N12-SX predicts that the (100) facet of Cd4MgS5 (I-4m2) (4.1 Å film) has an ionization potential of 6.5 eV. PBEsol predicts that the (11-20) facet of CsS2Tb (R-3m) (6.1 Å film) has an ionization potential of 3.1 eV. HSEsol predicts that a 2D slab of BSe (P-3m1) (1 layer) has an ionization potential of 6.3 eV. HSE12 predicts that the (11-20) facet of Ga3N2P (P3m1) (6.8 Å film) has an ionization potential of 5.8 eV. HISS predicts that a 2D slab of BiSbSeTe2 (Cm) (2 layers) (remark: doubtful) has an ionization potential of 5.4 eV. r2SCAN predicts that a neutral S vacancy (VS) (site 2 of 9) in a sheet of HfS9SeSn4 (30-atom cell) has an ionization potential of 5.7 eV. r²SCAN+D3(BJ) gives the (100) facet of HfO2 (Pbcn) (9.8 Å film) an ionization potential of 7.7 eV. SOGGA gives O-site N (NO) (1-fold site) in a sheet of CuO4S (1 in 16) (remark: not the ground state; doubtful) an ionization potential of 7.3 eV. HSE03 predicts that the (100) facet of O2V (I4/m) (10.0 Å film) has an ionization potential of 6.8 eV. LDA gives a sheet of Cu2TeCl6 (R-3) (2 layers) an ionization potential of 6.3 eV. PBEsol gives the (110) facet of In2SSe (Pmn2_1) (3.8 Å film) an ionization potential of 5.5 eV. LDA gives the (001) facet of scheelite-type F4LiSc (5.0 Å film) an ionization potential of 9.3 eV. HSE06+D3 gives a sheet of CuTeSeCl (P21/c) (2 layers) an ionization potential of 6.1 eV. r2SCAN predicts that the (11-20) facet of PbSnTe2 (R-3m) (11.2 Å film) has an ionization potential of 4.5 eV. r²SCAN+D3(BJ)-ATM gives the (11-20) surface of RbTlS (P3m1) (10.7 Å film) an ionization potential of 3.9 eV. r2SCAN predicts that the (001) facet of CaF6Ti (Fm-3m) (8.2 Å film) has an ionization potential of 10.0 eV. optB86b-vdW gives a 2D slab of I2Mg (P3m1) (1 layer) an ionization potential of 6.5 eV. HSE06 gives the (100) facet of AgLaSe3Sr (P2_1/m) (7.6 Å film) an ionization potential of 5.3 eV. r²SCAN+rVV10 predicts that the (100) surface of InAlSe2 (C2/c) (12.0 Å film) has an ionization potential of 5.3 eV. r2SCAN predicts that the (100) facet of F3KMn (P2_1/m) (8.8 Å film) (remark: not the ground state) has an ionization potential of 4.3 eV. PBEsol gives the (10-10) facet of CdO3Sr2 (P-3m1) (9.2 Å film) an ionization potential of 4.1 eV. HISS+SOC gives the (100) facet of Ag4Sr (I4/mmm) (4.3 Å film) an ionization potential of 3.9 eV. HSE12s predicts that the (100) facet of Al2MoO6 (P4_2/mnm) (9.0 Å film) has an ionization potential of 8.7 eV. LDA predicts that the (11-20) facet of CdS4Zn3 (R3m) (7.7 Å film) has an ionization potential of 6.2 eV. PBEsol gives the (010) surface of Ag2Cr2SiS6 (C2/m) (15.4 Å film) (remark: not the ground state) an ionization potential of 5.0 eV. HISS predicts that a 2D slab of CuF3 has an ionization potential of 12.7 eV. LDA gives the (010) facet of AuCsPRb (Ama2) (15.2 Å film) an ionization potential of 0.9 eV. vdW-DF-C09 gives the (100) surface of LaCuS2 (Pnma) (21.5 Å film) an ionization potential of 5.1 eV. rVV10 gives a 2D slab of Ga2S3 (Cmc2_1) (2 layers) an ionization potential of 6.7 eV. TM predicts that a 2D slab of CaCl2O4 has an ionization potential of 4.9 eV. mBEEF gives the (110) facet of Cs2F6RuTl (Fm-3m) (13.0 Å film) an ionization potential of 4.3 eV. r²SCAN+D3(BJ) gives a sheet of W2Mo3S5Se5 (Cm) (1 layer) (remark: doubtful) an ionization potential of 5.8 eV.